{"formula": "CuSc2Mg2", "sg": "I4/mmm", "xc": "DFT-r2SCAN", "volume [Å³ per atom]": 20.7}